First-principles data

| Crystal | Symmetry | Functional | Remark | Result | measured |
|---|---|---|---|---|---|
| NaAlS₂ | P4̄m2 | HSE06 | - | calculated density 2.079 g/cc; average nearest-neighbor distance ⟨dNN⟩ 2.386 Å; a-axis lattice constant 3.724 Å; lattice constant c 6.573 Å; average distance from the Na site to its 4 nearest neighbors 2.716 Å | - |
| Ba₂HFCl₂ | P4̄m2 | r²SCAN | - | calculated density 4.340 g/cc; average nearest-neighbor distance ⟨dNN⟩ 2.843 Å; a-axis lattice constant 4.406 Å; lattice constant c 7.205 Å; average distance from the Cl site to its 9 nearest neighbors 3.299 Å | - |
| Ir₄CuAl₃ | P4/mmm | r²SCAN | - | calculated density 14.29 g/cc; average nearest-neighbor distance ⟨dNN⟩ 2.556 Å; a-axis lattice constant 2.987 Å; lattice constant c 11.90 Å; average distance from the Ir site to its 8 nearest neighbors 2.584 Å | - |
| CaF₂ (calcium fluoride) | P4₂/mnm | GGA-PBEsol | - | calculated density 2.744 g/cc; average nearest-neighbor distance ⟨dNN⟩ 2.244 Å; a-axis lattice constant 5.159 Å; lattice constant c 3.550 Å; average distance from the Ca site to its 6 nearest neighbors 2.257 Å | CaF2 (cubic, Fm-3m): density 3.18 g/cm³ (293 K) |
| Sr₆PbO₈ | Fm3̄m | r²SCAN | - | calculated density 5.377 g/cc; average nearest-neighbor distance ⟨dNN⟩ 2.405 Å; a-axis lattice constant 10.21 Å; average distance from the Pb site to its 6 nearest neighbors 2.236 Å | - |
| YInS2 | R3m | HSE06 | - | calculated density 4.287 g/cc; average nearest-neighbor distance ⟨dNN⟩ 2.833 Å; a-axis lattice constant 3.968 Å; lattice constant c 22.83 Å; average distance from the Y site to its 6 nearest neighbors 2.742 Å | - |
| Pb3Hg2ZnS6 | P3m1 | HSE06 | - | calculated density 6.075 g/cc; average nearest-neighbor distance ⟨dNN⟩ 2.590 Å; a-axis lattice constant 4.130 Å; lattice constant c 23.70 Å; average distance from the Pb site to its 4 nearest neighbors 2.866 Å | - |
| ordered Si₁.₇₅Ge₁.₂₅P₄ | P1 | r²SCAN | - | calculated density 2.961 g/cc; average nearest-neighbor distance ⟨dNN⟩ 2.252 Å; a-axis lattice constant 7.126 Å; b-axis lattice constant 9.754 Å; lattice constant c 9.780 Å; mean bond length at the Si site for 4-fold coordination 2.253 Å | - |
| YAgSe₂ | C2/m | r²SCAN | - | calculated density 5.612 g/cc; average nearest-neighbor distance ⟨dNN⟩ 2.700 Å; a-axis lattice constant 15.58 Å; b-axis lattice constant 4.190 Å; lattice constant c 7.218 Å; β angle of the conventional unit cell 117.0 ° | YAgSe2 (orthorhombic, AgErSe2 type, P212121): density 5.79 g/cm³ (X-ray density) |
| Bi₃ScSe₃Te₃ | R3m | r2SCAN+D3(BJ) | - | calculated density 6.976 g/cc; average nearest-neighbor distance ⟨dNN⟩ 2.925 Å; a-axis lattice constant 4.199 Å; lattice constant c 60.40 Å; average distance from the Sc site to its 6 nearest neighbors 2.944 Å | - |
| MnCo₂S₄ | P1̄ | GGA-PBEsol | not the ground state | calculated density 5.382 g/cc; average nearest-neighbor distance ⟨dNN⟩ 2.202 Å; a-axis lattice constant 5.755 Å; b-axis lattice constant 5.892 Å; lattice constant c 6.515 Å; average distance from the Co site to its 6 nearest neighbors 2.251 Å | - |
| Cs₃BS₂O | Pm | r²SCAN | - | calculated density 2.477 g/cc; average nearest-neighbor distance ⟨dNN⟩ 2.298 Å; a-axis lattice constant 12.38 Å; b-axis lattice constant 4.812 Å; lattice constant c 12.56 Å; β angle of the conventional unit cell 118.7 ° | - |
| ordered In₀.₂₅Al₀.₇₅ | Cmmm | r²SCAN | - | calculated density 4.388 g/cc; average nearest-neighbor distance ⟨dNN⟩ 2.914 Å; a-axis lattice constant 5.938 Å; b-axis lattice constant 8.563 Å; lattice constant c 2.914 Å; average distance from the In site to its 12 nearest neighbors 2.970 Å | - |
| Sc₃HfZr₂Ni₆ | C2/m | r²SCAN | - | calculated density 7.387 g/cc; a-axis lattice constant 9.013 Å; b-axis lattice constant 6.302 Å; lattice constant c 7.114 Å; β angle of the conventional unit cell 109.3 °; mean bond length at the Zr site for 14-fold coordination 2.937 Å | - |
| HgPb₃Se₃Te | R3m | HSE06 | - | calculated density 7.594 g/cc; average nearest-neighbor distance ⟨dNN⟩ 2.767 Å; a-axis lattice constant 10.22 Å; lattice constant c 8.606 Å; average distance from the Hg site to its 3 nearest neighbors 2.623 Å | - |
| Sr₂AlAsO₆ | Fm3̄m | GGA-PBEsol | - | calculated density 5.792 g/cc; average nearest-neighbor distance ⟨dNN⟩ 2.018 Å; a-axis lattice constant 7.536 Å; average distance from the As site to its 6 nearest neighbors 1.848 Å | - |